- CmO2 in Fm-3m: DFT-PBEsol (remark: doubtful) average DOS within approximately ±0.2 eV of the Fermi level 0.696 states/eV per atom, Fermi velocity averaged over the Fermi surface 1.939 10⁵ m/s, spin polarization P close to the Fermi level 100 %
- GaIn₄P₅(100) in I4̄m2, slab thickness = 8.2 Å: DFT-HSE06 electron affinity χ 3.72 eV
- RuCoSrGe₂ in I4̄m2, neutral Ge vacancy, 25-atom supercell, referenced to the pure elements: BEEF-vdW (remark: doubtful: it includes the strain energy of another functional's geometry) ΔEf 2.51 eV
- AgRbO₂ in Cmcm: DFT-HSE06 E_f -0.54 eV atom⁻¹
- Mg14InSn in P4/mmm: HSEsol average DOS within approximately ±0.4 eV of the Fermi level 0.350 states/eV per atom
- Zr2Nb2Pd in I4/mmm, neutral Zr vacancy, 25-atom cell, from the pure elements: DFT-HSE06 (remark: doubtful: it includes the strain energy of another functional's geometry) ΔEf 3.14 eV
- V2Ru2Ga in Cmcm, (110) surface, 5.9 Å film: DFT (LDA) work function φ 3.80 eV
- Ta₂ScYO₈ in P2: DFT-HSE06 E_f -3.39 eV atom⁻¹